Simulation summary

MnPd2As [Fm-3m] | r²SCAN | R(450 nm): 46 % | R(550 nm): 49 % | R(633 nm): 48 % | R(650 nm): 49 %
monoclinic La4SiBiSe2 [#10] | r2SCAN+rVV10 | R(450 nm): 34 % | R(550 nm): 31 % | R(633 nm): 30 % | R(650 nm): 30 %
HfSi2 [P6222] | r²SCAN | R(450 nm): 50 % | R(550 nm): 52 % | R(633 nm): 50 % | R(650 nm): 50 %
cubic Ca6Sn2NSe [#225] | r2SCAN+rVV10 | R(450 nm): 35 % | R(550 nm): 40 % | R(633 nm): 33 % | R(650 nm): 32 %
orthorhombic Ba2HgBi2 [#36] | r2SCAN+rVV10 | R(450 nm): 45 % | R(550 nm): 47 % | R(633 nm): 46 % | R(650 nm): 45 %
orthorhombic Sc5Sn [#65] | r²SCAN | R(450 nm): 43 % | R(550 nm): 47 % | R(633 nm): 51 % | R(650 nm): 52 %
tetragonal Zn2InGa6 [#123] | r²SCAN | R(450 nm): 91 % | R(550 nm): 90 % | R(633 nm): 90 % | R(650 nm): 89 %
tetragonal Ru3Ir5 [#119] | r²SCAN | R(450 nm): 74 % | R(550 nm): 74 % | R(633 nm): 75 % | R(650 nm): 75 %
trigonal PbMgOsO6 [#149] | r²SCAN | R(450 nm): 39 % | R(550 nm): 30 % | R(633 nm): 26 % | R(650 nm): 27 %
orthorhombic Y3RuB7 [#63] | r²SCAN | R(450 nm): 41 % | R(550 nm): 41 % | R(633 nm): 41 % | R(650 nm): 41 %
orthorhombic TmPt2Si [#62] | r²SCAN | R(450 nm): 48 % | R(550 nm): 49 % | R(633 nm): 50 % | R(650 nm): 50 %
TaRuOsAl [F-43m] | r²SCAN | R(450 nm): 55 % | R(550 nm): 52 % | R(633 nm): 51 % | R(650 nm): 51 %
Ca2Rh2Ga3Sn [Cm] | r²SCAN | R(450 nm): 45 % | R(550 nm): 45 % | R(633 nm): 58 % | R(650 nm): 60 %
tetragonal LaY5Al4 [#123] | r²SCAN | R(450 nm): 59 % | R(550 nm): 61 % | R(633 nm): 61 % | R(650 nm): 61 %
tetragonal Zr2CoGa8 [#123] | r²SCAN | R(450 nm): 51 % | R(550 nm): 56 % | R(633 nm): 54 % | R(650 nm): 54 %
orthorhombic MgInSn3 [#40] | r²SCAN | R(450 nm): 66 % | R(550 nm): 66 % | R(633 nm): 66 % | R(650 nm): 66 %
W4BeB3 [Pmm2] | r²SCAN | R(450 nm): 50 % | R(550 nm): 51 % | R(633 nm): 58 % | R(650 nm): 60 %
Mg6Ir5Cu [Cmmm] | r²SCAN | R(450 nm): 57 % | R(550 nm): 62 % | R(633 nm): 68 % | R(650 nm): 68 %
hexagonal Sc3PdPt2In3 [#189] | r²SCAN | R(450 nm): 47 % | R(550 nm): 57 % | R(633 nm): 57 % | R(650 nm): 57 %
PdCu4Al2 [I4/mmm] | r²SCAN | R(450 nm): 45 % | R(550 nm): 65 % | R(633 nm): 78 % | R(650 nm): 80 %
monoclinic Mg8RhBi2 [#12] | r²SCAN | R(450 nm): 58 % | R(550 nm): 56 % | R(633 nm): 57 % | R(650 nm): 57 %
orthorhombic Sc2IrCuGa4 [#38] | r²SCAN | R(450 nm): 47 % | R(550 nm): 51 % | R(633 nm): 55 % | R(650 nm): 54 %
Ni3Pt [Pmm2] | r²SCAN | R(450 nm): 64 % | R(550 nm): 68 % | R(633 nm): 71 % | R(650 nm): 72 %
rhombohedral Pd8AuSn6 [#148] | r²SCAN | R(450 nm): 56 % | R(550 nm): 58 % | R(633 nm): 64 % | R(650 nm): 66 %
orthorhombic PdPt4Au2 [#65] | r²SCAN | R(450 nm): 65 % | R(550 nm): 69 % | R(633 nm): 73 % | R(650 nm): 73 %
orthorhombic TaAg2Au8 [#71] | r²SCAN | R(450 nm): 62 % | R(550 nm): 62 % | R(633 nm): 60 % | R(650 nm): 60 %
monoclinic ScZr2Ti3N6 [#12] | r²SCAN | R(450 nm): 17 % | R(550 nm): 68 % | R(633 nm): 82 % | R(650 nm): 83 %
hexagonal SmCo4B [#191] | r²SCAN | R(450 nm): 54 % | R(550 nm): 57 % | R(633 nm): 60 % | R(650 nm): 61 %
tetragonal Ti8PtAg3 [#123] | r²SCAN | R(450 nm): 59 % | R(550 nm): 59 % | R(633 nm): 59 % | R(650 nm): 60 %
monoclinic Pd2Au5Zn5 [#12] | r²SCAN | R(450 nm): 51 % | R(550 nm): 74 % | R(633 nm): 84 % | R(650 nm): 84 %
tetragonal Cu3Ag4 [#107] | r²SCAN | R(450 nm): 60 % | R(550 nm): 75 % | R(633 nm): 89 % | R(650 nm): 91 %
orthorhombic ScSb2 [#62] | r²SCAN | R(450 nm): 57 % | R(550 nm): 57 % | R(633 nm): 54 % | R(650 nm): 54 %